First-principles data

Compound & Space group & Functional & Result & measured \\
\hline
AgGeSbSe3 & Cc, No. 9 & DFT-r2SCAN & calculated lowest direct bandgap 1.09 eV & - \\
NiGeS & P213 & DFT-HSE06 & calculated lowest direct bandgap 0.61 eV & - \\
LuHgF5 & P6_3/m, No. 176 & PBE0 & calculated lowest direct bandgap 6.01 eV; density ρ 5.64 g/cc & - \\
Bi2S3 & R-3m, No. 166 & HSE06+D3 & calculated lowest direct bandgap 1.11 eV; density ρ 6.90 g/cc; energy relative to the most stable decomposition products 49 meV/atom & Bi2S3 (Pnma): smallest direct gap = 1.7 eV (electrodeposited film); Bi2S3 (orthorhombic, Pnma): density = 6.78 g/cm³ (298 K) \\